Simulation summary

r²SCAN run on LaFe3B4O12 in R32, rhombohedral (remark: not the ground state) finished: largest local magnetic moment (spin contribution) = 4.097 Bohr magnetons
GGA-PBEsol run on Ca3InN3 in Cmcm, orthorhombic, N_{i} (q = 0), 28 atoms per supercell (remark: doubtful: the result may have an error that comes from the set-up or the analysis) finished: largest local magnetic moment (spin contribution) = 0.055 Bohr magnetons
r²SCAN run on (010) CdNiF4 surface in Cmmm, orthorhombic, 10.4 Å slab finished: largest local magnetic moment (spin contribution) = 1.756 Bohr magnetons
HSE12 run on Ba, (0001) film, ~14 Å thick, outermost Ba replaced by Eu finished: largest local magnetic moment (spin contribution) = 6.849 Bohr magnetons